First-principles data

| crystal | symmetry | case | functional | result |
|---|---|---|---|---|
| 1T-PtSe2 | - | uniaxial strain ε = +0.5% along [11-20] | vdW-DF2 | frequency of the lowest Γ-point optical mode (negative values denote imaginary frequencies) 136.8 cm⁻¹ |
| ZnPtAs | F-43m, no. 216 | - | DFT (PBEsol) | average DOS within approximately ±0.2 eV of the Fermi level 0.382 states/eV per atom; ⟨vF⟩ 7.736 10⁵ m/s; ħω_p (directional average) 6.105 eV; direction-averaged ρλ 10.98 10⁻¹⁶ Ω m² |
| CuAg2C3N3S3 | Cm, no. 8 | (001) biaxial strain, ε = +3.6% | r2SCAN meta-GGA | a-axis length 7.343 Å; lattice constant b 12.70 Å; c-axis length 6.015 Å; ρ 2.893 g/cc; mean NN distance 1.524 Å; distance from sulfur to the closest atom in its first coordination shell 1.659 Å |
| Ti2SSe2Te | P3m1, no. 156 | - | rVV10 | V/N 23.5 Å3/atom |